When interstitial S ($\mathrm{S_{i}}$) diffusion in trinickel aluminide (Pm-3m, no. 221) (highest saddle point for 3D diffusion, S coordinated by 5 Ni and 2 Al, host Ni displaced from lattice sites) is calculated with r²SCAN (remark: run without spin, though r2SCAN would give the crystal moments), the vibrational energy ħω of S in the fixed host (lower of two modes across the path) is 38 meV and the vibrational energy ħω of S in the fixed host (higher of two modes across the path) is 75 meV.

We ran r²SCAN on sulfur trapped by the scandium vacancy in ScAl (Pm-3m, no. 221) (S with 7 Sc and 3 Al neighbors, one Al leaving its site to form the antisite Al_Sc) and found that its vibrational energy ħω of S in the fixed host (lowest of three modes) is 24 meV, its vibrational energy ħω of S in the fixed host (middle of three modes) is 24 meV and its vibrational energy ħω of S in the fixed host (highest of three modes) is 33 meV.